Computed values

| crystal | space group | functional | result |
|---|---|---|---|
| La4IrGa12 | Im-3m | r2SCAN | orbital-resolved DOS at E_F for La 5d (eV⁻¹ per La atom) 0.38; orbital-resolved DOS at E_F for La 4f (eV⁻¹ per La atom) 0.10; orbital-resolved DOS at E_F for Ir 5d (eV⁻¹ per Ir atom) 0.47; orbital-resolved DOS at E_F for Ga 4s (eV⁻¹ per Ga atom) 0.057; orbital-resolved DOS at E_F for Ga 4p (eV⁻¹ per Ga atom) 0.24 |
| RhPtSn2 | P-3m1 | r2SCAN | orbital-resolved DOS at E_F for Rh 4d (eV⁻¹ per Rh atom) 0.41; orbital-resolved DOS at E_F for Pt 5d (eV⁻¹ per Pt atom) 0.19; orbital-resolved DOS at E_F for Sn 5s (eV⁻¹ per Sn atom) 0.056; orbital-resolved DOS at E_F for Sn 5p (eV⁻¹ per Sn atom) 0.35 |
| Tl4AgNp3O12 | Im-3m | r²SCAN+U | orbital-resolved DOS at E_F for Tl 6s (eV⁻¹ per Tl atom) 0.094; orbital-resolved DOS at E_F for Tl 6p (eV⁻¹ per Tl atom) 0.010; orbital-resolved DOS at E_F for Ag 4d (eV⁻¹ per Ag atom) 1.14; orbital-resolved DOS at E_F for Np 6d (eV⁻¹ per Np atom) 0.008; orbital-resolved DOS at E_F for Np 5f (eV⁻¹ per Np atom) 0.32; orbital-resolved DOS at E_F for O 2p (eV⁻¹ per O atom) 0.21 |
| Ag4Au2In3 | P-1 | r2SCAN | orbital-resolved DOS at E_F for Ag 4d (eV⁻¹ per Ag atom) 0.044; orbital-resolved DOS at E_F for Au 5d (eV⁻¹ per Au atom) 0.073; orbital-resolved DOS at E_F for In 5s (eV⁻¹ per In atom) 0.12; orbital-resolved DOS at E_F for In 5p (eV⁻¹ per In atom) 0.35 |
| La3YCo2 | C2/m | r2SCAN | orbital-resolved DOS at E_F for La 5d (eV⁻¹ per La atom) 0.96; orbital-resolved DOS at E_F for La 4f (eV⁻¹ per La atom) 0.089; orbital-resolved DOS at E_F for Y 4d (eV⁻¹ per Y atom) 0.88; orbital-resolved DOS at E_F for Co 3d (eV⁻¹ per Co atom) 0.30 |
| Y12Co6Zn | Im-3 | r2SCAN | orbital-resolved DOS at E_F for Y 4d (eV⁻¹ per Y atom) 0.93; orbital-resolved DOS at E_F for Co 3d (eV⁻¹ per Co atom) 0.71; orbital-resolved DOS at E_F for Zn 3d (eV⁻¹ per Zn atom) 0.005 |
| Nb2WCr | P4/mmm | r2SCAN | orbital-resolved DOS at E_F for Nb 4d (eV⁻¹ per Nb atom) 0.49; orbital-resolved DOS at E_F for W 5d (eV⁻¹ per W atom) 0.43; orbital-resolved DOS at E_F for Cr 3d (eV⁻¹ per Cr atom) 1.07 |
| Ni5Rh5Pt2 | C2/m | r2SCAN | orbital-resolved DOS at E_F for Ni 3d (eV⁻¹ per Ni atom) 1.00; orbital-resolved DOS at E_F for Rh 4d (eV⁻¹ per Rh atom) 1.06; orbital-resolved DOS at E_F for Pt 5d (eV⁻¹ per Pt atom) 0.58 |